With DD-RSH-CAM, we obtain for Tl on Pb's site in rock-salt PbSe (Fm-3m) a (0/1-) CTL above the VBM of 0.00 eV and a (0/1-) CTL below the CBM of 0.53 eV.
Calculations on Si vacancy in Ca4SiN4 (P21/c) with r2SCAN with HSE06 band edges yield a (1-/2-) CTL above the VBM of 2.13 eV and a (1-/2-) CTL below the CBM of 0.34 eV.
Calculations on O_Br in PrOBr (No. 129) with DD-RSH-CAM (remark: 4f levels left out) yield a (1+/0) CTL above the VBM of 2.16 eV, a (1+/0) CTL below the CBM of 4.27 eV, a (0/1-) CTL above the VBM of 3.04 eV and a (0/1-) CTL below the CBM of 3.38 eV.
With HSE06, we obtain for Si_P in IrSbP (No. 14) a (0/1-) CTL above the VBM of 0.01 eV and a (0/1-) CTL below the CBM of 1.45 eV.